DFT results

Compound  System  Theory  Shortest adsorbate–surface O–Ru distance [Å]
O<sub>3</sub> adsorbed on the clean Ru(0001) surface  coverage 0.99 per nm², reacted: split into 3 × O (on Ru), 2 O-O bonds opened  rev-vdW-DF2  1.97